DFT-PBEsol gives the magnesium cadmium zinc oxide MgCdZnO$_{3}$ (#8) (under biaxial strain of +1.5% in the (001) plane, other dimensions fixed) an E(ε) − E(0) of 4.301 meV/atom and a ⟨σ$_{∥}$⟩ (tension positive) of 3.650 GPa.
DFT-PBE predicts that a two-dimensional crystal of tungsten molybdenum telluride WMoTe$_{4}$ (biaxial strain ε$_{∥}$ = +0.8%) has an E(ε) − E(0) of 1.248 meV/atom and a mean normal membrane stress (tension positive) of 0.795 N/m.
DFT-PBE gives the strontium tin oxide SrSnO$_{3}$ (#74) (-1.5% biaxial strain parallel to (001)) an E(ε) − E(0) of 5.369 meV/atom and a ⟨σ$_{∥}$⟩ (tension positive) of -4.117 GPa.
rigid-ion Morse (force field) gives Ge$_{3}$SiO$_{8}$ (#3) (under +4.5% shear between [001] and [010]) an E(ε) − E(0) of 4.967 meV/atom and a shear stress of 3.837 GPa.
MACE-MPA-0+D3(BJ) (machine-learned potential) predicts that WMo3S7Te (P3m1) (+2% biaxial strain in the (0001) plane, other dimensions held) has an E(ε) − E(0) of 13.40 meV/atom and a ⟨σ$_{∥}$⟩ (tension positive) of 5.490 GPa.
DFT-r2SCAN gives a sheet of Sb2OS2 (+1.2% uniaxial strain in its plane, at right angles to a shortest lattice vector) an E(ε) − E(0) of 0.360 meV/atom and a 2D uniaxial stress σ (positive in tension) of 0.283 N/m.
DFT-PBE predicts that intermetallic GaHg (#198) (uniaxially strained by -2% along [001]) (remark: doubtful) has an E(ε) − E(0) of -1.037 meV/atom.
MACE-MPA-0 (machine-learned potential) gives monoclinic CoGe (under +1.5% shear between [010] and [100]) an E(ε) − E(0) of 0.857 meV/atom and a shear stress of 1.384 GPa.
SevenNet-0+D3(BJ) (machine-learned potential) gives the gallium aluminum nitride GaAlN$_{2}$ (#31) (under biaxial strain of +1.6% in the (001) plane, other dimensions fixed) an E(ε) − E(0) of 8.204 meV/atom and a ⟨σ$_{∥}$⟩ (tension positive) of 7.258 GPa.
PET-OMat-S (machine-learned potential) gives the titanium vanadium oxide TiVO$_{4}$ (#14) (-0.5% biaxial strain parallel to (001)) an E(ε) − E(0) of 0.642 meV/atom and a ⟨σ$_{∥}$⟩ (tension positive) of -1.897 GPa.
PET-OMat-S (machine-learned potential) gives CoNiGeSi (Pm) (+2% biaxial strain in the (001) plane) an E(ε) − E(0) of 7.208 meV/atom and a ⟨σ$_{∥}$⟩ (tension positive) of 4.441 GPa.
PET-OMat-S (machine-learned potential) gives LuYCo4 (F-43m) (+1% uniaxial strain along [110]) an E(ε) − E(0) of 0.366 meV/atom and an applied uniaxial stress (σ > 0 for tension) of 0.786 GPa.